formula; symmetry; system; functional; result
BaCeI₄; C2/c; -; r²SCAN; "DOS near EF (about ±0.4 eV) 0.423 states/eV per atom; spin polarization around the Fermi energy 74.32 %; largest local spin magnetic moment μ_spin 1.618 μ_B"
La₅Ag₂In; I4/mcm; neutral lanthanum vacancy (V_La) (14-fold site), simulation box of 32 atoms; r2SCAN+D4; DOS near EF (about ±0.4 eV) 1.199 states/eV per atom